Computed values

Crystal & System & Method & Remark & Result \\
\hline
amorphous Si$_{3}$N$_{4}$ slab bearing 4.3 NH$_{2}$ and 4.3 NH per square nanometer of surface & etch step (*N)3Si(NH2) + H2O(g) → (*N)2Si(NH2)(OH) + *NH (H2O breaking the Si-N back bond), at the Si that starts bonded to N at 1.73, N at 1.73, N at 1.79 and N at 1.79 Å, whose 1.79 Å bond breaks, 1.16 nm² cell & r2SCAN+rVV10 & its edge-sharing tetrahedra may be unusually reactive; one patch of a glass that a learned potential made; one site of one small amorphous model; the surface is metastable, as it has a lower form & change in surface-normal dipole per cell with products adsorbed vs. the pre-reaction surface (outward positive) 0.06 e Å \\
Si(110) with a single hydrogen atom chemisorbed on each first-layer silicon atom & etch step (*Si)(*SiH)2SiH + HCl(g) → (*Si)(*SiH)2SiCl + H2(g) (HCl replacing H), 1.25 nm² cell & r2SCAN+rVV10 & - & transition-state shift in the cell's outward dipole moment, referenced to the surface before the step -0.38 e Å; q$_{Hirshfeld}$(reacting Si, TS) 0.14 e; q$_{Hirshfeld}$(reacting Cl, TS) -0.21 e; outward surface dipole change per cell from before to after the step, with any gas-phase product removed -0.11 e Å \\
α-cristobalite SiO2(101) with 4.9 single silanols per nm² & etch step (*O)2SiF2 + HBr(g) → (*O)SiBrF2 + *OH (HBr breaking the Si-O back bond; once the site has reacted with 1 HF), 1.63 nm² cell & r2SCAN+rVV10 & - & change in surface-normal dipole per cell with products adsorbed vs. the pre-reaction surface (outward positive) 0.23 e Å \\
Ge(111), with one H on each top Ge atom & etch step (*Ge)3GeF + H2O(g) → (*Ge)2GeF(OH) + *GeH (H2O breaking the Ge-Ge back bond), 1.25 nm² cell & r2SCAN+rVV10 & - & transition-state shift in the cell's outward dipole moment, referenced to the surface before the step 0.19 e Å; q$_{Hirshfeld}$(reacting O, TS) -0.21 e; q$_{Hirshfeld}$(reacting H, TS) 0.01 e; change in surface-normal dipole per cell with products adsorbed vs. the pre-reaction surface (outward positive) 0.13 e Å \\
otherwise clean Si(001)-2×1, with its top layer of Ge & reaction CH(CH3)2* → H* + C3H6(g) (β-hydride elimination; the group's β H atom goes to a surface Ge atom that is two bonds from its site) at the two atoms of one dimer (Ge-CH(CH3)2 and Ge-H), 2.36 nm² cell & r2SCAN+rVV10 & - & Δμ$_{z}$ per cell at the TS relative to the surface before reaction (z along the outward normal) 0.22 e Å; net charge on the reacting H atom from Hirshfeld population analysis of the transition state -0.05 e \\